At the DFT-r2SCAN level, SrCa2Cd3Se6 in C2 shows a direction-averaged hole mass mh (harmonic mean) of 0.562 m_e and a maximum zone-centre phonon frequency ω_max of the modelled cell of 211.4 cm⁻¹.
At the DFT-r2SCAN level, In7P3As4 in R3m shows a direction-averaged hole mass mh (harmonic mean) of 0.085 m_e.
At the BEEF-vdW level, Cs3Ag2AuCl6 in C2/m (remark: doubtful) shows a direction-averaged hole mass mh (harmonic mean) of 4.393 m_e.
According to DFT-r2SCAN, CsRbCdCa2O4 in Cm (remark: doubtful) has a direction-averaged hole mass mh (harmonic mean) of 2.538 m_e.
At the DFT-r2SCAN level, Sr2MgPbTe4 in P2/m shows a direction-averaged hole mass mh (harmonic mean) of 1.022 m_e.
According to DFT-PBEsol, NaLa2TaS2O4 in P1 has a direction-averaged hole mass mh (harmonic mean) of 0.853 m_e, a shear modulus (VRH average) of 33.91 GPa, an isotropic Young's modulus in the Voigt–Reuss–Hill (VRH) scheme of 86.72 GPa, a maximum zone-centre phonon frequency ω_max of the modelled cell of 671.3 cm⁻¹, a Hill-averaged Poisson ratio of 0.279 and a longitudinal wave velocity of the polycrystalline aggregate of 4.401 km/s.
According to DFT-PBEsol, AgCuPbSiTe4 in I-4 has a direction-averaged hole mass mh (harmonic mean) of 0.331 m_e.
According to mBEEF, KLiBe2Bi2 in P-3m1 has a direction-averaged hole mass mh (harmonic mean) of 0.165 m_e.
At the HLE17 level, Cu2TiBr6 in R-3 (remark: doubtful) shows a direction-averaged hole mass mh (harmonic mean) of 1.223 m_e.
At the BLYP level, InAsO4 in Cmmm (remark: doubtful: the gap is so narrow that the bands may be inverted) shows a direction-averaged hole mass mh (harmonic mean) of 1.543 m_e.
At the PBEsol+D3(BJ) level, CaZn3O4 in Amm2 (remark: doubtful) shows a direction-averaged hole mass mh (harmonic mean) of 0.767 m_e.
At the PBEsol+D3(BJ) level, Cs2RbInF4 in P2/m (remark: doubtful) shows a direction-averaged hole mass mh (harmonic mean) of 1.408 m_e.
According to rev-vdW-DF2, Pb3CdSnTe5 in R3m has a direction-averaged hole mass mh (harmonic mean) of 0.156 m_e.
At the DFT-PBEsol level, Li2CaThTe4 in P2/m shows a direction-averaged hole mass mh (harmonic mean) of 0.666 m_e, a shear modulus (VRH average) of 17.74 GPa, an isotropic Young's modulus in the Voigt–Reuss–Hill (VRH) scheme of 45.14 GPa, a Hill-averaged Poisson ratio of 0.272 and a longitudinal wave velocity of the polycrystalline aggregate of 3.147 km/s.
At the optB86b-vdW level, AsTeS2 in P1 (remark: doubtful) shows a direction-averaged hole mass mh (harmonic mean) of 0.383 m_e.
At the r2SCAN+rVV10 level, LaMnNbO6 in P312 shows a direction-averaged hole mass mh (harmonic mean) of 1.924 m_e and a largest atomic spin magnetic moment of 2.632 Bohr magnetons.
At the SCAN level, KMgVO4 in Cmcm shows a direction-averaged hole mass mh (harmonic mean) of 2.095 m_e.
According to r2SCAN+rVV10, Pb3Ge2S2Se3 in R3m has a direction-averaged hole mass mh (harmonic mean) of 0.150 m_e.
At the DFT-r2SCAN level, TlInSe2O6F2 in Pm shows a direction-averaged hole mass mh (harmonic mean) of 1.425 m_e and a maximum zone-centre phonon frequency ω_max of the modelled cell of 848.0 cm⁻¹.
According to DFT-PBEsol, Sr2PdO4 in Cmmm has a direction-averaged hole mass mh (harmonic mean) of 1.521 m_e, a shear modulus (VRH average) of 46.54 GPa, an isotropic Young's modulus in the Voigt–Reuss–Hill (VRH) scheme of 120.1 GPa, a Hill-averaged Poisson ratio of 0.290 and a longitudinal wave velocity of the polycrystalline aggregate of 5.614 km/s.
According to DFT-r2SCAN, Zn2CdHgS3Se in Amm2 has a direction-averaged hole mass mh (harmonic mean) of 0.293 m_e, a maximum zone-centre phonon frequency ω_max of the modelled cell of 300.5 cm⁻¹ and a ΔH_mix relative to Cd3HgS3Se (Amm2) and Zn3HgS3Se (Amm2) of 9.802 meV atom⁻¹.
According to rev-vdW-DF2, HfTeCl2 in R3m has a direction-averaged hole mass mh (harmonic mean) of 0.550 m_e, a shear modulus (VRH average) of 20.98 GPa, an isotropic Young's modulus in the Voigt–Reuss–Hill (VRH) scheme of 57.40 GPa, an elastic stiffness constant C11 of 120.1 GPa and an elastic stiffness constant C12 of 85.37 GPa.
At the r2SCAN+D3(BJ) level, Br2ICl in C2/m shows a direction-averaged hole mass mh (harmonic mean) of 1.317 m_e, a shear modulus (VRH average) of 5.19 GPa, an isotropic Young's modulus in the Voigt–Reuss–Hill (VRH) scheme of 13.42 GPa, a maximum zone-centre phonon frequency ω_max of the modelled cell of 261.5 cm⁻¹, a ΔH_mix relative to BrCl (Cmcm) and BrI (Cmcm) of -19.00 meV atom⁻¹ and a Hill-averaged Poisson ratio of 0.293.
At the AM05 level, Au6As2O6SeS in R3 shows a direction-averaged hole mass mh (harmonic mean) of 1.134 m_e.